r²SCAN ΔSCF on r²SCAN+rVV10 geometries predicts that a C atom (in C12H33N4Zr; bonded to 3 H and C; C-C 1.51 Å) of reacted Zr(NEtMe)4 (turned into C12H33N4Zr (with H from the slab, on O)) on β-Si3N4(0001) with 6.0 OH and 6.0 NH per nm² (coverage 0.67 per nm²) (remark: its lab check passed, but had no case like this; the surface is metastable, as it has a lower form; other products may be lower) has a C 1s binding energy (referenced to the vacuum level of the adsorbate-free surface, calibrated to one measured line) of 290.66 eV.

r²SCAN ΔSCF on r²SCAN+rVV10 geometries predicts that a C atom (in C3H8N; bonded to 3 H and N) of the adsorbed product of the step Hf(NEtMe)4 → Hf(NEtMe)3* + NEtMe* on bare α-quartz SiO2(0001), closed by siloxane bridges (coverage 0.70 per nm²) (remark: its lab check passed, but had no case like this; the product may have lower forms) has a C 1s binding energy (referenced to the vacuum level of the adsorbate-free surface, calibrated to one measured line) of 291.61 eV.

RPBE ΔSCF on r²SCAN+rVV10 geometries predicts that a C atom (bonded to H and 2 C, and to Ta of the surface; C-C 1.36 to 1.47 Å, C-surface Ta 2.85 Å; one of 2 alike) of intact adsorbed MgCp2 on distorted form of the adsorbate-free c-TaN(100) surface (coverage 0.65 per nm²) (remark: its lab check passed, but had no case like this; the thin slab distorts; the surface is metastable, as it has a lower form; partly dissociated, with a bond stretched by over 18%; the slab is probably too thin, so it may be 0.4 eV off) has a C 1s binding energy (referenced to the Fermi level, calibrated to one measured line) of 284.50 eV.

r²SCAN ΔSCF on r²SCAN+rVV10 geometries gives a C atom (bonded to H and 2 C, and to Ir of the surface; C-C 1.44 to 1.48 Å, C-surface Ir 2.16 Å) of intact adsorbed Ir(acac)3 on bare Ir(111) surface (coverage 0.63 per nm²) (remark: its lab check passed, but had no case like this) a C 1s binding energy (referenced to the Fermi level, calibrated to one measured line) of 284.17 eV.